Q: What does GGA-PBEsol give for monoclinic ScW$_{5}$ in C2/m?
A: The volume is 16.1 Å³ per atom.

Q: What does r²SCAN give for NdRh6Ge4 in P-6m2 (at 8 GPa)?
A: The volume is 15.0 Å³ per atom.

Task: estimate the MACE-MPA-0+D3(BJ) (machine-learned potential) result for orthorhombic ClGeH$_{3}$ in Cmc2$_{1}$ (remark: doubtful: it relaxed to a cell whose proportions differ from the given one's by over 8%).
Answer: volume 17.4 Å³ per atom

Task: estimate the r²SCAN result for trigonal Fe$_{2}$O in P$\bar{3}$m1.
Answer: volume 10.5 Å³ per atom